Relaxed structures from a DFT study of the reaction 2 As (top layer) → As2(g) + a dimer vacancy (desorption of a group V dimer) at the two atoms of one dimer (bare As and bare As) on clean Si(001)-2×1, strained by −3.0% in its plane

They can include metastable forms and reference structures, such as a clean host or a free molecule. Learned potentials proposed many of the starting structures, and made any amorphous part.

A slab (As2H32Si110), relaxed in r2SCAN+rVV10 with the first 64 atoms held:
144
Lattice="14.9135 0 0 0 14.9135 0 0 0 22.5" pbc="T T F"
H 1.864 0.753 6
H 5.593 0.753 6
H 9.321 0.753 6
H 13.049 0.753 6
H 1.864 2.975 6
H 5.593 2.975 6
H 9.321 2.975 6
H 13.049 2.975 6
H 1.864 4.482 6
H 5.593 4.482 6
H 9.321 4.482 6
H 13.049 4.482 6
H 1.864 6.704 6
H 5.593 6.704 6
H 9.321 6.704 6
H 13.049 6.704 6
H 1.864 8.21 6
H 5.593 8.21 6
H 9.321 8.21 6
H 13.049 8.21 6
H 1.864 10.432 6
H 5.593 10.432 6
H 9.321 10.432 6
H 13.049 10.432 6
H 1.864 11.938 6
H 5.593 11.938 6
H 9.321 11.938 6
H 13.049 11.938 6
H 1.864 14.16 6
H 5.593 14.16 6
H 9.321 14.16 6
H 13.049 14.16 6
Si 1.864 1.864 6.993
Si 5.593 1.864 6.993
Si 9.321 1.864 6.993
Si 13.049 1.864 6.993
Si 1.864 5.593 6.993
Si 5.593 5.593 6.993
Si 9.321 5.593 6.993
Si 13.049 5.593 6.993
Si 1.864 9.321 6.993
Si 5.593 9.321 6.993
Si 9.321 9.321 6.993
Si 13.049 9.321 6.993
Si 1.864 13.049 6.993
Si 5.593 13.049 6.993
Si 9.321 13.049 6.993
Si 13.049 13.049 6.993
Si 0 1.864 8.38
Si 3.728 1.864 8.38
Si 7.457 1.864 8.38
Si 11.185 1.864 8.38
Si 0 5.593 8.38
Si 3.728 5.593 8.38
Si 7.457 5.593 8.38
Si 11.185 5.593 8.38
Si 0 9.321 8.38
Si 3.728 9.321 8.38
Si 7.457 9.321 8.38
Si 11.185 9.321 8.38
Si 0 13.049 8.38
Si 3.728 13.049 8.38
Si 7.457 13.049 8.38
Si 11.185 13.049 8.38
Si 3.79 0 9.769
Si 7.441 0 9.767
Si 11.245 0 9.771
Si 14.891 0 9.769
Si 3.754 3.73 9.77
Si 7.399 3.729 9.773
Si 11.203 3.727 9.767
Si 14.851 3.729 9.772
Si 3.788 7.457 9.768
Si 7.417 7.457 9.752
Si 11.257 7.457 9.754
Si 14.901 7.457 9.765
Si 3.754 11.183 9.77
Si 7.399 11.185 9.773
Si 11.205 11.186 9.766
Si 14.852 11.185 9.772
Si 9.339 7.456 11.009
Si 1.886 0.001 11.063
Si 9.345 -0.001 11.07
Si 1.844 3.73 11.063
Si 9.303 3.724 11.072
Si 1.888 7.458 11.069
Si 1.844 11.185 11.064
Si 9.304 11.186 11.071
Si 5.623 0 11.246
Si 5.612 7.457 11.249
Si 13.081 7.457 11.237
Si 13.016 11.185 11.25
Si 13.074 0 11.253
Si 5.571 3.737 11.257
Si 13.016 3.728 11.25
Si 5.571 11.177 11.257
Si 1.862 1.866 12.425
Si 9.319 1.861 12.44
Si 1.864 5.591 12.431
Si 9.288 5.619 12.382
Si 1.866 9.324 12.431
Si 9.288 9.292 12.382
Si 9.32 13.049 12.436
Si 1.863 13.05 12.426
Si 5.59 1.864 12.677
Si 13.041 1.866 12.686
Si 5.607 5.604 12.694
Si 13.053 5.603 12.674
Si 5.608 9.311 12.693
Si 13.052 9.311 12.674
Si 5.591 13.05 12.677
Si 13.042 13.048 12.686
Si 11.052 5.687 13.908
Si 11.052 9.228 13.907
Si 3.637 1.747 13.976
Si 11.091 1.75 13.998
Si 0.086 1.981 13.977
Si 7.537 1.984 13.986
Si 0.086 5.471 13.983
Si 7.597 5.581 13.956
Si 3.644 5.713 13.982
Si 3.645 9.203 13.982
Si 7.597 9.336 13.957
Si 0.087 9.439 13.982
Si 0.087 12.928 13.978
Si 7.54 12.931 13.981
Si 3.638 13.168 13.978
Si 11.09 13.164 13.996
Si 8.442 0.001 14.741
Si 2.737 3.731 14.722
Si 10.152 3.723 14.736
Si 0.991 7.455 14.724
Si 2.741 11.185 14.726
Si 10.151 11.193 14.738
Si 0.991 14.911 14.719
As 7.989 7.458 15.384
As 10.546 7.458 15.428
Si 3.193 0.002 15.514
Si 10.648 0 15.53
Si 0.533 3.724 15.518
Si 7.952 3.783 15.46
Si 3.191 7.458 15.517
Si 7.951 11.134 15.461
Si 0.535 11.186 15.518
